With DFT-PBEsol, we obtain for SrPtAl6 (P4/mmm) an average volume per atom of 20 Å3/atom. Calculations on the (0001) facet of Ta2MoCo9 (P-3m1, No. 164) (18.6 Å film) with r2SCAN+rVV10 yield a DOS within ~0.2 eV of EF of 0.927 states/eV per atom. With DFT-HSE06, we obtain for a (10-10) slab of barium monoxide (BaO) (about 8 Å thick, with Pb for the outermost Ba) a calculated minimum vertical band gap of 2.361 eV. Calculations on a neutral vacancy on the Cu sublattice in Ba2CuBiO6 (I4/mmm, No. 139) (40-atom cell, from the pure elements) with MACE-MPA-0 (machine-learned potential) (remark: doubtful: it relaxed to a cell whose proportions differ from the given one's by over 8%) yield a defect formation energy of 3.5 eV.